[V(NO3)(H2O)5]²⁺ complex in water, capped trigonal prismatic, triplet, ligand bound by 2 O; ligand, in any protonation state: nitrate / B3LYP-D4/C-PCM with no outer waters / length of the vanadium–oxygen bond to the ligand 2.130 angstrom / minimum V–O(H2O) bond distance 2.054 angstrom / V–H2O bond length (max) 2.092 angstrom